Nb₂CN (No. 74)
functional: LAK
density of states within about 0.4 eV of the Fermi level: 0.343 states/eV per atom

SnSi5C3Ge3 (Pm)
functional: PBE
density of states within about 0.4 eV of the Fermi level: 0.221 states/eV per atom

PtFeMn (No. 107)
functional: r²SCAN
density of states within about 0.4 eV of the Fermi level: 0.608 states/eV per atom
largest spin moment on one atom: 3.671 μB

V₂LiO₄ (No. 227)
functional: PBEsol
density of states within about 0.4 eV of the Fermi level: 0.623 states/eV per atom
spin polarisation near the Fermi level: 68.75 %
largest spin moment on one atom: 0.996 μB

Nb₅Ta₃N₈ (No. 44), +2.4% uniaxial strain along [001], other dimensions held
functional: LAK
density of states within about 0.4 eV of the Fermi level: 0.162 states/eV per atom

Sb₂Sr₂CaFe₂O₈ (No. 139)
functional: r²SCAN+rVV10
remark: doubtful: the average over energy may be far from the value at the Fermi level itself, and can even change the other way
density of states within about 0.4 eV of the Fermi level: 0.268 states/eV per atom
spin polarisation near the Fermi level: -42.11 %

Bi₄CrMo (No. 5), +3% uniaxial strain along [001]
functional: PBEsol
density of states within about 0.4 eV of the Fermi level: 0.791 states/eV per atom
largest spin moment on one atom: 3.107 μB
energy relative to the unstrained cell: 6.209 meV/atom
uniaxial stress, positive in tension: 2.717 GPa

Sb3B5N8 (P3m1)
functional: r²SCAN+SOC
density of states within about 0.4 eV of the Fermi level: 0.061 states/eV per atom

Mo3VS7Se (Cm)
functional: r²SCAN
remark: doubtful
density of states within about 0.4 eV of the Fermi level: 0.242 states/eV per atom

Ga3Al3N4P2 (Cm), -2.4% biaxial strain in the (001) plane
functional: PBEsol
density of states within about 0.4 eV of the Fermi level: 0.045 states/eV per atom
energy relative to the unstrained cell: 11.82 meV/atom
mean in-plane stress, positive in tension: -5.852 GPa

MoNb₅N₆ (No. 187), +1.6% biaxial strain in the (0001) plane
functional: rSCAN
density of states within about 0.4 eV of the Fermi level: 0.172 states/eV per atom
energy relative to the unstrained cell: 12.48 meV/atom
mean in-plane stress, positive in tension: 11.22 GPa

WGeC₂ (No. 156)
functional: PBE
density of states within about 0.4 eV of the Fermi level: 0.335 states/eV per atom